Computed values

Compound; Space group; Theory; Lowest direct band-to-band transition energy minus band gap in DD-r2SCANH [eV]
Na4BrCl3; Pm-3m; DD-r2SCANH with spin-orbit coupling; 0.00
Na4LiAu3O4; Pmn21, no. 31; DD-r2SCANH with spin-orbit coupling; 0.44
ZnAs2O4; P42/mbc; DD-r2SCANH with spin-orbit coupling; 0.07
Sr2CoH5; I4mm, no. 107; DD-r2SCANH with spin-orbit coupling; 0.11
Lu2MgTiO6; P21/c, no. 14; DD-r2SCANH with spin-orbit coupling; 0.15
BaB2O2F4; P21/c, no. 14; DD-r2SCANH with spin-orbit coupling; 0.00
CaMgSi; Pnma, no. 62; DD-r2SCANH; 0.00
Na2SrAl4Si4O16; Iba2, no. 45; DD-r2SCANH with spin-orbit coupling; 0.00
okayamalite (Ca2SiB2O7); -; DD-r2SCANH; 0.14
LaBiS3; Pnma, no. 62; DD-r2SCANH with spin-orbit coupling; 0.06
BaSeS; Cc, no. 9; DD-r2SCANH with spin-orbit coupling; 0.04
wurtzite-derived MgGeN2; -; DD-r2SCANH with spin-orbit coupling; 0.00